Simulation summary

r2SCAN run on ordered In1.5Ga0.5NAs (space group Pmm2, no. 25) finished: density of states within about 0.2 eV of the Fermi energy = 0.176 states/eV per atom
PBE run on Ta3ZrSi4 (space group Pmm2, no. 25) finished: density of states within about 0.2 eV of the Fermi energy = 0.436 states/eV per atom
LDA run on CoFeMn2 (space group Pmm2, no. 25), [001] axis strained uniaxially by +1% (remark: doubtful) finished: density of states within about 0.2 eV of the Fermi energy = 1.166 states/eV per atom, Fermi velocity averaged over the Fermi surface = 2.718 10⁵ m/s
r2SCAN run on NbWTe4, freestanding sheet finished: density of states within about 0.2 eV of the Fermi energy = 0.599 states/eV per atom, mean in-plane stiffness (2D Young's modulus) = 70.63 N/m
PBEsol run on IrPt3Ge2Si2 (space group Pm, no. 6), (010) plane strained biaxially by -1.5% finished: density of states within about 0.2 eV of the Fermi energy = 0.237 states/eV per atom, total energy per atom referenced to zero strain = 4.774 meV per atom, mean in-plane stress σ∥ (positive = tensile) = -3.434 GPa
PBEsol run on NbTa2HfC4 (space group Pmm2, no. 25) finished: density of states within about 0.2 eV of the Fermi energy = 0.323 states/eV per atom
r2SCAN+SOC run on ThSi (space group P63/mmc, no. 194), relaxed from the NiAs structure type finished: density of states within about 0.2 eV of the Fermi energy = 0.721 states/eV per atom, Fermi velocity averaged over the Fermi surface = 3.689 10⁵ m/s, structural energy difference relative to the Pnma form = 301.3 meV per atom
LDA run on AuAlNI (space group R3m) (remark: doubtful: it relaxed to a cell whose proportions differ from the given one's by over 8%) finished: density of states within about 0.2 eV of the Fermi energy = 0.411 states/eV per atom, Fermi velocity averaged over the Fermi surface = 5.519 10⁵ m/s
PBEsol run on Co5Fe3 (space group Amm2, no. 38), (001) plane strained biaxially by -1.2% (remark: doubtful) finished: density of states within about 0.2 eV of the Fermi energy = 1.221 states/eV per atom, spin polarization near the Fermi level = -38.71 %
PBE run on InAgNi (space group P3m1, no. 156), uniaxial [1-100] strain of +2%, laterally clamped finished: density of states within about 0.2 eV of the Fermi energy = 0.500 states/eV per atom
PBEsol run on Co3Pt4Fe (space group P-4m2, no. 115), (001) plane strained biaxially by -0.75% finished: density of states within about 0.2 eV of the Fermi energy = 1.094 states/eV per atom, spin polarization near the Fermi level = -48.09 %, largest local magnetic moment (spin contribution) = 2.757 Bohr magnetons, total energy per atom referenced to zero strain = 1.550 meV per atom, mean in-plane stress σ∥ (positive = tensile) = -2.708 GPa
PBE run on Nb2CN (space group P3m1, no. 156), [1-100] axis strained uniaxially by -3% finished: density of states within about 0.2 eV of the Fermi energy = 0.651 states/eV per atom, total energy per atom referenced to zero strain = 3.351 meV per atom, uniaxial stress (tension positive) = -3.137 GPa
PBE+D3(BJ) run on Sr2N (space group R-3m), on the lattice of Ba2N finished: density of states within about 0.2 eV of the Fermi energy = 0.319 states/eV per atom, Fermi velocity averaged over the Fermi surface = 4.824 10⁵ m/s
PBE run on Ni4CoFe5 (space group C2/m, no. 12), under +4.5% shear between [010] and [001] finished: density of states within about 0.2 eV of the Fermi energy = 0.797 states/eV per atom, spin polarization near the Fermi level = -55.45 %, largest local magnetic moment (spin contribution) = 2.636 Bohr magnetons, total energy per atom referenced to zero strain = 9.112 meV per atom, shear stress = 5.686 GPa
PBE run on IrRu4W (space group Amm2, no. 38), [100] axis strained uniaxially by -2.4% finished: density of states within about 0.2 eV of the Fermi energy = 0.814 states/eV per atom
r2SCAN run on ReSSe (space group P-6m2) finished: density of states within about 0.2 eV of the Fermi energy = 0.823 states/eV per atom